[r²SCAN] AuCu₅ (space group No. 189), neutral Cu vacancy (V_Cu) (next to 2 Au and 10 Cu), calculated in a cell of 36 atoms: N(E) within ~0.4 eV of EF = 0.289 states/eV per atom
[PBEsol] Nb3Mo13 (space group Amm2): N(E) within ~0.4 eV of EF = 0.559 states/eV per atom